| compound | symmetry | system | method | remark | result | lab value |
|---|---|---|---|---|---|---|
| Pt5Cd | Cmmm | - | SevenNet-0 (machine-learned potential) | - | arithmetic mean of the Voigt and Reuss shear moduli 34.55 GPa; VRH Young's modulus 98.04 GPa; highest phonon frequency at q = 0 for the cell used in the calculation 158.2 cm-1; VRH Poisson's ratio 0.419; longitudinal sound velocity v$_{l}$ (polycrystalline) 3.673 km/s; polycrystalline transverse sound velocity 1.374 km/s | - |
| MoCr$_{5}$AlGa | P$\bar{4}$m2, No. 115 | superlattice period 2 + 2 | LAK | doubtful: it includes the strain energy of another functional's geometry | formation energy per atom 0.33 eV atom⁻¹ | - |
| Cr2FeAl | Immm | - | DFT (PBEsol) | - | calculated energy gap 0.00 eV | - |
| Cu$_{2}$AlGaO$_{4}$ | P$\bar{6}$m2, No. 187 | superlattice period 2 + 2 | WC | doubtful | orientationally averaged effective hole mass (harmonic average) 1.793 m_0 | - |
| Ti4Cu3Ni3 | Cmmm | 1 + 1 superlattice | DFT (PBEsol) | - | average volume per atom 12.9 Å^3/atom | - |
| Ti2Si | P4/nmm | - | HSE06 hybrid DFT | - | formation energy per atom -0.66 eV atom⁻¹ | - |
| TiV3 | P4/nmm | - | PET-MAD-S 1.6 (machine-learned potential) | - | formation energy per atom 0.03 eV atom⁻¹ | - |
| CoRhPt$_{4}$ | Cmme, No. 67 | superlattice period 2 + 2 | DFT (PBEsol) | - | net magnetization 0.59 Bohr magnetons per atom | - |
| 3C-AlN | - | - | r2SCAN meta-GGA | - | mass density 3.269 g cm⁻³; average nearest-neighbor distance ⟨d$_{NN}$⟩ 1.891 angstrom; cell length a 4.367 angstrom; mean Al–neighbor distance (4 nearest neighbors) 1.891 angstrom | a = 4.37 Å (zincblende); AlN (hexagonal, P63mc): density = 3.25 g/cm³ (293 K) |
| Cr3Si-type Mo$_{3}$Si | - | - | HSEsol | - | calculated energy gap 0.00 eV | band gap = 0 eV (a metal, no gap) |
| NiPdB | P4/nbm, No. 125 | superlattice period 2 + 2 | rev-vdW-DF2 | doubtful: it includes the strain energy of another functional's geometry | formation energy per atom -0.15 eV atom⁻¹ | - |
| W$_{2}$SiGe$_{3}$ | Amm2, No. 38 | - | DFT-LDA | - | near-Fermi-level density of states (DOS, window half-width ≈ 0.4 eV) 0.240 states/eV per atom | - |
| Ta4FeCo | I422 | - | MACE-MPA-0 (machine-learned potential) | - | c$_{44}$ 63.16 GPa; VRH Poisson's ratio 0.367; longitudinal sound velocity v$_{l}$ (polycrystalline) 4.745 km/s; polycrystalline transverse sound velocity 2.173 km/s; Debye temperature from elastic constants 291.6 K | - |
| SbAs$_{5}$ | Cm, No. 8 | - | r2SCAN meta-GGA | - | near-Fermi-level density of states (DOS, window half-width ≈ 0.4 eV) 0.137 states/eV per atom | - |
| Co$_{3}$Ni$_{3}$Cu$_{2}$ | Pmm2, No. 25 | superlattice period 1 + 1 | r2SCAN meta-GGA | - | near-Fermi-level density of states (DOS, window half-width ≈ 0.4 eV) 0.905 states/eV per atom; spin polarization P close to the Fermi level -66.94 %; largest on-site spin moment 1.953 μB | - |
| MgAl$_{2}$Se$_{4}$ | I$\bar{4}$, No. 82 | - | DFT (PBEsol) | - | c$_{33}$ 49.62 GPa; c$_{44}$ 29.64 GPa; VRH Poisson's ratio 0.276; longitudinal sound velocity v$_{l}$ (polycrystalline) 4.036 km/s; polycrystalline transverse sound velocity 2.244 km/s; Debye temperature from elastic constants 254.5 K | - |